r2SCAN+D3(BJ)-ATM+SOC predicts that W2ThLaB8 (No. 38) (biaxially strained by -1.5% in the (001) plane) has a density of states within about 0.4 eV of the Fermi level of 0.219 states/eV per atom, an energy relative to the unstrained cell of 8.485 meV/atom and a mean in-plane stress, positive in tension of -8.328 GPa.